Computed values

compound & symmetry & system & functional & remark & result & measured \\
\hline
rock-salt ZrN & Fm-3m & Cr substituting for Zr, 6.25% Cr & r2SCAN & - & lattice constant a 4.566 Å; mean distance from the doped site to its 6 nearest neighbours 2.199 Å; change in volume per atom -1.318 % & - \\
Ru4GeSi3 & P4/mmm & - & PBEsol & - & density of states within about 0.4 eV of the Fermi level 0.160 states/eV per atom & - \\
potassium dichloroiodate(I) (KICl2) & C2/c & - & HSE06 & - & shortest distance between two atoms 2.553 Å & - \\
Sn3RhIr2Mg3 & P-62m & point defect Va_Sn⁰, 27-atom simulation cell, with respect to the elemental phases & optB88-vdW & doubtful: it includes the strain energy of another functional's geometry & defect formation energy 1.3 eV & - \\
Al3GaN3P & Pm & point defect Cd_Ga, 1 of 4 replaced & PBE0 & - & computed gap between filled and empty levels 0.000 eV & - \\
manganese aluminum (MnAl) & Pm-3m & point defect Be_Al, 1 of 16 replaced & vdW-DF-cx & doubtful: it includes the strain energy of another functional's geometry & substitution energy 0.5 eV & - \\
rock-salt scandium monosulfide & Fm-3m & point defect Mn_Sc, 1 of 16 replaced & HSE12s & - & net spin moment of the cell 6.363 μB; largest spin moment on one atom 4.566 μB & - \\
Ga2AsSb & P3m1 & point defect Ge_Ga (next to 4 Sb), 1 of 16 replaced & LDA & doubtful: it includes the strain energy of another functional's geometry & substitution energy 0.9 eV & - \\
lead(IV) oxide (PbO2) & Pnnm & (100) surface, 12.5 Å thick film & rev-vdW-DF2 & doubtful: it includes the strain energy of another functional's geometry & surface energy 1.0 J/m² & - \\
Al3Co & Cmcm & point defect Va_Al⁰ (13-fold site), Co-rich limit, 24-atom supercell & optB88-vdW & doubtful: it includes the strain energy of another functional's geometry & defect formation energy 0.8 eV & - \\
GaYN2 & P3m1 & - & PBEsol & - & energy of formation -0.9 eV per atom & - \\
SnPbS2 & P3m1 & point defect Au_Pb, 1 of 9 replaced & HSE06 & - & computed widest gap near the Fermi level 0.322 eV; computed gap between filled and empty levels 0.000 eV & undoped SnPbS2 (Pnma): optical gap 1.05 eV \\
RhNb & P4/mmm & point defect Ag_Rh, 1 of 16 replaced & r2SCAN+SOC & - & density of states within about 0.4 eV of the Fermi level 0.797 states/eV per atom & - \\
NiCu3 & P4/mmm & neutral Ni-on-Cu antisite (next to 12 Cu), 32-atom cell & r2SCAN & - & mean outward shift of the defect site's first shell of neighbours -0.010 Å; largest shift of a host atom 0.013 Å & - \\
Ni2Co3Fe2 & C2/m & (100) surface, 11.5 Å thick film & HSE06 & doubtful: it includes the strain energy of another functional's geometry & surface energy 2.1 J/m² & - \\
GaWSrO5 & C2/c & - & PBEsol & - & density of states within about 0.4 eV of the Fermi level 0.356 states/eV per atom; shear modulus (Hill average) 44.52 GPa; Young's modulus (Hill average) 117.7 GPa; Poisson's ratio (Hill average) 0.322; longitudinal speed of sound in a polycrystal 5.078 km/s; transverse speed of sound in a polycrystal 2.604 km/s & - \\
V2Nb2CN3 & P3m1 & - & PBEsol & - & density of states within about 0.4 eV of the Fermi level 0.414 states/eV per atom & - \\
In2Cu2Sb & C2/m & point defect Pt_Cu, 1 of 12 replaced & LDA & - & density of states within about 0.4 eV of the Fermi level 0.401 states/eV per atom & - \\
Co3FeN4 & P-43m & - & PET-OMat-S (machine-learned potential) & - & energy of formation 0.0 eV per atom & - \\
AlTlPo2 & I4/mcm & (101) surface, 10.7 Å thick film & r2SCAN & - & computed band gap 1.4 eV & - \\
Mn5ZnGa2 & I4/mmm & (100) surface, 5.6 Å film & PBEsol & doubtful & computed band gap 0.0 eV & - \\
FeCo4 & R-3m & - & r2SCAN & - & density of states within about 0.2 eV of the Fermi level 0.720 states/eV per atom; spin polarisation near the Fermi level -65.45 %; largest spin moment on one atom 2.866 μB & - \\
indium monoselenide (InSe) & Pmmn & point defect Cd_In (6-fold site), 1 of 12 replaced & MGGAC & - & density of states within about 0.4 eV of the Fermi level 0.105 states/eV per atom & - \\
Ge2Te3 & R-3m & (11-20) surface, 8.1 Å film & WC & doubtful: it includes the strain energy of another functional's geometry & surface energy 0.4 J/m² & - \\
CoNiCuAl3 & P4mm & (110) surface, 6.1 Å film & HSE06 & - & net moment 0.2 μB per atom & - \\
K4InBrCl4 & Cm & - & r2SCAN & doubtful & mean electron mass 0.65 electron masses & - \\
Al7Zn4Y3 & C2/m & point defect Mg_Zn (9-fold site), 1 of 12 replaced & BEEF-vdW & - & density of states within about 0.4 eV of the Fermi level 0.364 states/eV per atom & - \\
In4RhIr3 & I4/mmm & - & HSE06 & - & density of states within about 0.4 eV of the Fermi level 0.357 states/eV per atom & - \\
FeLiSi2O6 pyroxene & C2/c & point defect Ge_Fe, 1 of 4 replaced & mBEEF & not the ground state & net spin moment of the cell 14 μB; largest spin moment on one atom 4.114 μB & - \\
TmNaS2 & R-3m & point defect Zr_Tm, 25% Zr doping & PBEsol & - & lattice constant a 3.871 Å; lattice constant c 19.69 Å; mean distance from the doped site to its 6 nearest neighbours 2.585 Å; change in volume per atom -1.476 % & - \\
CrMg6S8 & Fm-3m & point defect O_i⁰, 30-site supercell & HSE06 & - & density of states within about 0.4 eV of the Fermi level 0.216 states/eV per atom; spin polarisation near the Fermi level 41.71 %; net spin moment of the cell 4.004 μB; largest spin moment on one atom 2.965 μB & - \\
Al2AuPtCa & P4/nmm & point defect Al_i⁰, 30-atom simulation cell, with respect to the elemental phases & r2SCAN & doubtful: a label or description may not fit the structure that was computed & defect formation energy 1.1 eV & - \\